## KHBr2 (space group I4/mcm)
HSE06 hybrid DFT results
calculated band gap: 5.5 eV